Simulation summary

Compound, Space group, Method, Result
PdGeF₆, #166, DFT-HSE06, calculated band gap E_g 3.0 eV
Ru₃PuC, #221, PET-OMat-S (machine-learned potential), heat of formation -0.1 eV/atom